Computed values

According to WC, LaScAl2O6 (space group R32) has a directional harmonic mean hole mass ⟨1/mh*⟩⁻¹ of 0.982 mₑ. At the DFT-PBE level, hexagonal ScN (space group P63/mmc) (+1.5% equibiaxial strain in (0001), other strain components zero) shows a directional harmonic mean hole mass ⟨1/mh*⟩⁻¹ of 0.349 mₑ, a strain energy per atom of 6.491 meV per atom and a mean in-plane stress σ∥ (positive = tensile) of 5.130 GPa.